Computed values

Formula; System; Method; Remark; log10(equilibrium coverage) of the molecularly adsorbed species at 250 °C, as a fraction of sites and with reactions neglected
bare Ru(0001); "tetrakis(dimethylamido)hafnium adsorbed on a full inhibitor layer of iodoethane (bound by EtI → C2H4* + I* + ½ H2; 2.5 per nm²), 1.57 nm² cell, gas at 10 Pa"; transition-state theory on optB88-vdW//r2SCAN+rVV10; "not checked against measurements; with estimated vibrations"; -5.7
methylated amorphous SiO2 (a model of SiOCH), with 2.8 Si-CH3 and 1.4 OH per nm²; "(1-ethyl-1,4-cyclohexadiene)(ethylbenzene)ruthenium adsorbed on a full inhibitor layer of acetic acid (bound by AcOH + OH* → C2H3O2* + H2O; 0.7 per nm²), 1.45 nm² cell, gas at 10 Pa"; transition-state theory on HSE06-D3(BJ)//r2SCAN+rVV10; "not checked against measurements; crowded by its periodic images; one patch of a glass that a learned potential made; the slab may have a lower form; with estimated vibrations"; -7.3
clean tungsten (110) surface; "(cyclopentadienyl)tris(dimethylamido)hafnium adsorbed on a full inhibitor layer of benzaldehyde (bound by benzaldehyde → C7H5O* + ½ H2; 2.0 per nm²), 1.48 nm² supercell, gas pressure 10 Pa"; transition-state theory on r2SCAN+rVV10; "not checked against measurements; with estimated vibrations"; -6.5
a-Si₃N₄ with an areal density of 4.3 per nm² for NH₂ and 4.3 per nm² for NH; "tricarbonyl(trimethylenemethane)ruthenium adsorbed on a full inhibitor layer of benzotriazole (bound by benzotriazole + NH2* → C6H4N3* + NH3; 3.4 per nm²), 1.16 nm² supercell, gas pressure 10 Pa"; transition-state theory on rev-vdW-DF2//r2SCAN+rVV10; "not checked against measurements; one patch of a glass that a learned potential made; the slab has a lower form; with estimated vibrations"; -9.5